The reaction O-H* + SiHCl3 → O-SiHCl2* + HCl on SiOCH, modeled as methylated amorphous SiO2 with 2.8 Si-CH3 and 1.4 OH per nm² (1.45 nm² periodic slab model) was studied in r2SCAN+rVV10 (remark: one patch of a glass that a learned potential made; the slab may have a lower form), where its r(Si–O) for the bond formed, product structure equals 1.61 Å.